## RuPdSi4 in R-3m
PET-OMat-S (machine-learned potential) results
volume: 15.7 Å3/atom

## GeRu (110) surface in No. 221, 17.2 Å film
PET-OMat-S (machine-learned potential) results
γ_surf: 1.17 J/m^2